Simulation summary

HSE06 ΔSCF on r2SCAN+rVV10 geometries predicts that aminated monoclinic HfO2(001) (bridging NH2: 3.8 nm⁻², bridging OH: 3.8 nm⁻²) (remark: its lab check passed, but had no case like this; the surface is metastable, as it has a lower form; its calibration, in a metal, may not carry over) has a core-level Hf 4f7/2 binding energy (interior line, about 5 Å deep, from the vacuum level, calibrated to one measured line) of 20.77 eV.